{"compound": "calcium nickel silver antimonide Ca₂Ni₄AgSb₃", "space_group": "#115", "method": "r2SCAN", "crystal density [g/cm^3]": 6.864, "nearest-neighbor distance averaged over all atoms [angstrom]": 2.649, "a-axis lattice constant [angstrom]": 4.341, "c [angstrom]": 10.12, "mean distance between the Ni site and its first-shell neighbors [angstrom]": 2.524}